Calculations on anti-cotunnite magnesium stannide with DFT (r2SCAN) yield a free-carrier plasma energy without interband screening of 3.15 eV, a lowest bare plasma energy over all polarisations of 2.77 eV, a lowest plasmon frequency of 0.71 eV, an above-plasmon transparency window width of 0.00 eV, a solar absorptance αs (opaque) of 44 % and a VLT (10 nm film) of 10 %.

Calculations on CaPt2Sb2 (space group P21/m) with DFT (r2SCAN) yield a free-carrier plasma energy without interband screening of 3.77 eV, a lowest bare plasma energy over all polarisations of 2.61 eV, a lowest plasmon frequency of 13.60 eV, a negative of the ratio of the real to the imaginary part of the permittivity at 633 nm of 0.40, a solar absorptance αs (opaque) of 43 % and a VLT (10 nm film) of 38 %.